DFT results

Q: What does B2GP-PLYP-D3(BJ)//ωB97X-D3(BJ) give for the gas-phase dissociative electron attachment e⁻ + CF4 → CF3 + F⁻ (remark: not checked against measurements)?
A: The minimum energy thermochemically required for the reaction at 0 K is 2.07 eV.

Q: What does CCSD(T)//ωB97X-D3(BJ) give for the electron-induced heterolysis RhF2(OH) → RhF2⁺ + OH⁻ in the gas phase (remark: not checked against measurements)?
A: The minimum energy thermochemically required for the reaction at 0 K is 11.09 eV.

Q: What does r²SCAN-D4//ωB97X-D3(BJ) give for the gas-phase dissociative electron attachment e⁻ + CF3CF2CHF2 → CHF2CF2 + CF3⁻ (parent molecule: 1,1,1,2,2,3,3-heptafluoropropane) (remark: not checked against measurements)?
A: The minimum energy thermochemically required for the reaction at 0 K is 2.13 eV.

Q: What does ωB97M-V//ωB97X-D3(BJ) give for the gas-phase dissociative electron attachment e⁻ + WSF → WF + S⁻ (remark: not checked against measurements)?
A: The minimum energy thermochemically required for the reaction at 0 K is 3.46 eV.

Q: What does ωB97M-V//ωB97X-D3(BJ) give for the gas-phase ion-pair formation e⁻ + ZrCp(OH) → Zr(OH)⁺ + Cp⁻ + e⁻ (remark: not checked against measurements)?
A: The minimum energy thermochemically required for the reaction at 0 K is 8.91 eV.

Task: estimate the ωB97M-V//ωB97X-D3(BJ) result for the gas-phase dissociative electron attachment e⁻ + WCpH2 → WCpH + H⁻ (remark: not checked against measurements; a ground state's spin is unsure).
Answer: minimum energy thermochemically required for the reaction at 0 K 2.35 eV

Q: What does ωB97M-V//ωB97X-D3(BJ) give for the gas-phase dissociative ionization e⁻ + InMeI2 → InMeI + I⁺ + 2 e⁻ (remark: not checked against measurements)?
A: The minimum energy thermochemically required for the reaction at 0 K is 13.11 eV.

Task: estimate the B2GP-PLYP-D3(BJ)//ωB97X-D3(BJ) result for the gas-phase dissociative ionization e⁻ + SnEt2 → SnEt⁺ + C2H5 + 2 e⁻ (remark: not checked against measurements).
Answer: minimum energy thermochemically required for the reaction at 0 K 8.78 eV

Q: What does r²SCAN-D4//ωB97X-D3(BJ) give for the gas-phase dissociative ionization e⁻ + ZnCl(OtBu) → ZnCl + OtBu⁺ (rearranged) + 2 e⁻ (remark: not checked against measurements)?
A: The minimum energy thermochemically required for the reaction at 0 K is 9.41 eV.

Q: What does PBE0-D3(BJ)//ωB97X-D3(BJ) give for the electron-induced loss of a singly charged bromine cation from gas-phase CBr2 leaving neutral CBr and 2 free electrons?
A: The minimum energy thermochemically required for the reaction at 0 K is 14.50 eV.

Task: estimate the r²SCAN-D4//ωB97X-D3(BJ) result for the gas-phase dissociative ionization e⁻ + IrMeF3 → IrMeF2 + F⁺ + 2 e⁻ (remark: not checked against measurements; a ground state's spin is unsure).
Answer: minimum energy thermochemically required for the reaction at 0 K 20.67 eV

Q: What does ωB97M-V//ωB97X-D3(BJ) give for the reaction Rh(SiH3)(CO)(g) + e⁻ → Rh(CO)⁺(g) + SiH3(g) + 2e⁻ (remark: not checked against measurements; unsure, as CCSD(T) disagrees)?
A: The minimum energy thermochemically required for the reaction at 0 K is 10.38 eV.

Task: estimate the B2GP-PLYP-D3(BJ)//ωB97X-D3(BJ) result for the gas-phase dissociative electron attachment e⁻ + NiCp(OH) → Ni(OH) + Cp⁻ (remark: not checked against measurements; spin-contaminated; an electronic state is unsure).
Answer: minimum energy thermochemically required for the reaction at 0 K 1.99 eV

Task: estimate the r²SCAN-D4//ωB97X-D3(BJ) result for the gas-phase dissociative ionization e⁻ + ZnMe(OSiMe3) → ZnMe + OSiMe3⁺ (rearranged) + 2 e⁻ (remark: not checked against measurements).
Answer: minimum energy thermochemically required for the reaction at 0 K 10.57 eV

Q: What does B2GP-PLYP-D3(BJ)//ωB97X-D3(BJ) give for the loss of F⁻ from SiHFBrI on gas-phase electron attachment to leave neutral SiHBrI (remark: not checked against measurements)?
A: The minimum energy thermochemically required for the reaction at 0 K is 2.98 eV.

Q: What does CCSD(T)//ωB97X-D3(BJ) give for gas-phase formation of the bare Se⁺ ion via e⁻ + Se(OH) → Se⁺ + OH + 2e⁻ (remark: not checked against measurements)?
A: The minimum energy thermochemically required for the reaction at 0 K is 12.36 eV.

Task: estimate the PBE0-D3(BJ)//ωB97X-D3(BJ) result for the gas-phase ion-pair formation e⁻ + HfCpCl3 → HfCpCl2⁺ + Cl⁻ + e⁻ (remark: not checked against measurements).
Answer: minimum energy thermochemically required for the reaction at 0 K 8.21 eV

Q: What does r²SCAN-D4//ωB97X-D3(BJ) give for the gas-phase dissociative ionization e⁻ + ScCl3(NHMe2) → ScCl3⁺ + HNMe2 + 2 e⁻ (remark: not checked against measurements)?
A: The minimum energy thermochemically required for the reaction at 0 K is 12.43 eV.

Q: What does B2GP-PLYP-D3(BJ)//ωB97X-D3(BJ) give for electron-impact ion-pair formation of Ti⁺ and O⁻ from gas-phase TiO (remark: not checked against measurements)?
A: The minimum energy thermochemically required for the reaction at 0 K is 12.30 eV.

Task: estimate the CCSD(T)//ωB97X-D3(BJ) result for electron-impact ion-pair formation from gas-phase NbO2Cl giving NbO2⁺ and Cl⁻ (remark: not checked against measurements; some of this molecule's thresholds have a large triples correction).
Answer: minimum energy thermochemically required for the reaction at 0 K 8.94 eV

Task: estimate the PBE0-D3(BJ)//ωB97X-D3(BJ) result for the gas-phase dissociative electron attachment e⁻ + Zr(vinyl)4 → Zr(vinyl)3⁻ (rearranged) + C2H3 (remark: not checked against measurements; a ground state's spin is unsure).
Answer: minimum energy thermochemically required for the reaction at 0 K 2.71 eV

Task: estimate the B2GP-PLYP-D3(BJ)//ωB97X-D3(BJ) result for the gas-phase dissociative electron attachment e⁻ + EtCOOH → CH3CH2CO⁻ + OH (parent molecule: propionic acid) (remark: not checked against measurements).
Answer: minimum energy thermochemically required for the reaction at 0 K 4.28 eV

Q: What does CCSD(T)//ωB97X-D3(BJ) give for the gas-phase ion-pair formation e⁻ + SiOF(OH) → SiOF⁺ + OH⁻ + e⁻ (remark: not checked against measurements)?
A: The minimum energy thermochemically required for the reaction at 0 K is 13.60 eV.

Q: What does ωB97M-V//ωB97X-D3(BJ) give for the gas-phase electron-impact dissociative ionization ZrCl(NH2)3 + e⁻ → NH2⁺ + ZrCl(NH2)2 + 2e⁻ (remark: not checked against measurements)?
A: The minimum energy thermochemically required for the reaction at 0 K is 15.37 eV.